Computed values

r²SCAN+rVV10 gives U₂ONS₂ [P4̄m2] a ρ_calc of 9.86 g/cm3, a ΔE vs. competing phases of 6 meV/atom, an atomisation energy per atom of 6.59 eV per atom and a D(E_F) of 0.17 per eV per atom.

r²SCAN+D3 gives PSF₃ [Pnma] a ρ_calc of 2.15 g/cm3.

r²SCAN+U predicts that NaFeO2 [I-42d] has a ρ_calc of 3.42 g/cm3 and a ΔE vs. competing phases of 13 meV/atom. Measurements on NaFeO2 (phase not stated) find a density of 4.05 g/cm³.

DFT-PBE predicts that Sc₃Pt₅ [P6₃/mmc] has a ρ_calc of 13.48 g/cm3, a ΔE vs. competing phases of 360 meV/atom, an atomisation energy per atom of 5.79 eV per atom and a D(E_F) of 0.65 per eV per atom.